crystal  method  Sc-F distance (new bond in the first product) [Å]  Sc-F Mayer bond order (new bond in the first product)  Hirshfeld charge on the Sc in the first product [e]  H-Br distance (new bond in the second product) [Å]  H-Br Mayer bond order (new bond in the second product)
the gas-phase protolysis ScBrF2 + HF → ScF3 + HBr  ωB97X-D3(BJ)  1.85  0.88  0.99  1.42  0.99